Hf3TaC2As2 (P3m1); r²SCAN; intensity reflection coefficient at 450 nm: 38 %; intensity reflection coefficient at 550 nm: 45 %; intensity reflection coefficient at 633 nm: 50 %; intensity reflection coefficient at 650 nm: 51 %
CsPmTiSe4 (P2_1/m); r2SCAN+rVV10; electron effective mass m*: 2.10 m0